optB88-vdW predicts that Mg<sub>4</sub>VO<sub>5</sub> [I4/m] (remark: not the ground state; doubtful) has a directionally averaged hole effective mass (harmonic mean) of 2.663 m_e.
HSE06 gives Mg2ZnCdS4 [Cm] a directionally averaged hole effective mass (harmonic mean) of 0.657 m_e and a mixing enthalpy with respect to Cm MgCdS<sub>2</sub> and Cm MgZnS<sub>2</sub> of 2.679 meV per atom.
HSE12 predicts that ZnGa<sub>2</sub>Se<sub>3</sub>Te [C2] has a directionally averaged hole effective mass (harmonic mean) of 0.342 m_e.
r²SCAN predicts that CsRb<sub>4</sub>CuSb<sub>2</sub> [R-3m] (remark: doubtful) has a directionally averaged hole effective mass (harmonic mean) of 1.025 m_e.
rVV10 predicts that CdSn<sub>2</sub>O<sub>2</sub>Br<sub>2</sub> [C2/m] has a directionally averaged hole effective mass (harmonic mean) of 1.115 m_e, a Voigt–Reuss–Hill shear modulus of 13.44 GPa, a Young's modulus (Voigt–Reuss–Hill average) of 35.13 GPa and a Poisson's ratio ν<sub>H</sub> in the Hill approximation of 0.307.
TASK gives Se<sub>3</sub>S<sub>5</sub> [P1] (remark: doubtful) a directionally averaged hole effective mass (harmonic mean) of 1.127 m_e.
GGA-PBEsol gives Cd4SiGeSe8 [Amm2] (remark: doubtful) a directionally averaged hole effective mass (harmonic mean) of 0.757 m_e.
r2SCAN+rVV10 gives NiC<sub>4</sub>N<sub>2</sub>H<sub>8</sub>O<sub>4</sub> [C2/m] a directionally averaged hole effective mass (harmonic mean) of 1.397 m_e and a largest local spin magnetic moment μ<sub>spin</sub> of 1.677 Bohr magnetons.
N12 gives a two-dimensional crystal of In<sub>2</sub>HfSe<sub>3</sub> [P2<sub>1</sub>/m] (2 layers) a directionally averaged hole effective mass (harmonic mean) of 0.504 m_e.
r²SCAN predicts that Rb<sub>6</sub>Na<sub>2</sub>Au<sub>4</sub>Bi<sub>3</sub>Sb [Cm] has a directionally averaged hole effective mass (harmonic mean) of 1.435 m_e and a mixing enthalpy with respect to Pm Rb<sub>3</sub>NaAu<sub>2</sub>Sb<sub>2</sub> and Pm Rb<sub>3</sub>NaAu<sub>2</sub>Bi<sub>2</sub> of 1.557 meV per atom.
LDA+SOC predicts that NaLiAl<sub>2</sub>Se<sub>4</sub> [I-4] has a directionally averaged hole effective mass (harmonic mean) of 0.568 m_e.
GGA-PBEsol predicts that FrLuS<sub>2</sub> [P6<sub>3</sub>/mmc] has a directionally averaged hole effective mass (harmonic mean) of 0.512 m_e, a Voigt–Reuss–Hill shear modulus of 28.80 GPa, a Young's modulus (Voigt–Reuss–Hill average) of 71.90 GPa, an elastic stiffness c11 of 84.28 GPa and an elastic stiffness c12 of 27.34 GPa.
r2SCAN+D3(BJ) predicts that a freestanding sheet of HfTiSnS₆ [Cm] (number of layers: 1) has a directionally averaged hole effective mass (harmonic mean) of 0.394 m_e.
r2SCAN+rVV10+SOC gives CsScS<sub>2</sub> [R3m] (remark: doubtful) a directionally averaged hole effective mass (harmonic mean) of 0.614 m_e.
r²SCAN gives AgBSe2 [I-42d] (remark: doubtful) a directionally averaged hole effective mass (harmonic mean) of 0.382 m_e.
r2SCAN+D4 predicts that RbZnP [P63/mmc] has a directionally averaged hole effective mass (harmonic mean) of 0.218 m_e.
LDA gives Sn2PtS4Se2 [Cm] (remark: doubtful) a directionally averaged hole effective mass (harmonic mean) of 0.585 m_e.
r²SCAN predicts that Rb<sub>2</sub>K<sub>2</sub>Cd<sub>2</sub>SnSi [Amm2] has a directionally averaged hole effective mass (harmonic mean) of 0.895 m_e, a Voigt–Reuss–Hill shear modulus of 7.82 GPa, a Young's modulus (Voigt–Reuss–Hill average) of 20.12 GPa, a mixing enthalpy with respect to Amm2 RbKCdSn and Amm2 RbKCdSi of 0.408 meV per atom, a Poisson's ratio ν<sub>H</sub> in the Hill approximation of 0.286 and a polycrystalline longitudinal sound velocity of 2.755 km s⁻¹.
r²SCAN gives Mg<sub>2</sub>CdZnO<sub>4</sub> [Cm] (remark: doubtful) a directionally averaged hole effective mass (harmonic mean) of 0.904 m_e.
GGA-PBEsol predicts that Cs2GeBr3Cl2I [Cm] has a directionally averaged hole effective mass (harmonic mean) of 0.745 m_e, a Voigt–Reuss–Hill shear modulus of 6.11 GPa, a Young's modulus (Voigt–Reuss–Hill average) of 15.48 GPa, a highest phonon frequency at q = 0 for the cell used in the calculation of 290.1 cm⁻¹, a mixing enthalpy with respect to I4mm Cs<sub>2</sub>GeCl<sub>5</sub>I and I4mm Cs<sub>2</sub>GeBr<sub>5</sub>I of 2.476 meV per atom and a Poisson's ratio ν<sub>H</sub> in the Hill approximation of 0.267.
rVV10 gives SbTeCl [P3m1] a directionally averaged hole effective mass (harmonic mean) of 0.444 m_e.
GGA-PBEsol gives NaF3 [R-3m] (remark: doubtful) a directionally averaged hole effective mass (harmonic mean) of 4.974 m_e.
r²SCAN gives Ca<sub>2</sub>BiSbO<sub>7</sub> [Imma] (remark: doubtful) a directionally averaged hole effective mass (harmonic mean) of 1.877 m_e.
r2SCAN+D3(BJ) predicts that a sheet of HfSn3S5Se3 [Pm] (1 layer) has a directionally averaged hole effective mass (harmonic mean) of 0.321 m_e.
HSE06 predicts that GaAl<sub>4</sub>N<sub>5</sub> [Immm] has a directionally averaged hole effective mass (harmonic mean) of 0.636 m_e.
r²SCAN gives La<sub>4</sub>Se<sub>3</sub>S<sub>5</sub> [P1] (remark: doubtful) a directionally averaged hole effective mass (harmonic mean) of 0.351 m_e.
LDA predicts that Y<sub>3</sub>In<sub>3</sub>SeS<sub>5</sub> [Cm] has a directionally averaged hole effective mass (harmonic mean) of 0.287 m_e.
optPBE-vdW predicts that Pb<sub>5</sub>SSe<sub>2</sub>Te<sub>2</sub> [C2/m] has a directionally averaged hole effective mass (harmonic mean) of 0.151 m_e.
r²SCAN gives Na<sub>4</sub>H<sub>4</sub>ClF<sub>7</sub> [Cm] (remark: doubtful) a directionally averaged hole effective mass (harmonic mean) of 5.538 m_e.
GAM gives MgAsTe<sub>2</sub>Br [C2/m] (remark: doubtful: the gap is so narrow that the bands may be inverted) a directionally averaged hole effective mass (harmonic mean) of 0.508 m_e.
r2SCAN+D3(BJ) gives LiO<sub>2</sub>Cl [P4<sub>2</sub>/ncm] (remark: doubtful) a directionally averaged hole effective mass (harmonic mean) of 4.410 m_e.
optB86b-vdW predicts that ScIn<sub>2</sub>Ga<sub>2</sub>N<sub>5</sub> [Cm] (remark: doubtful) has a directionally averaged hole effective mass (harmonic mean) of 0.495 m_e.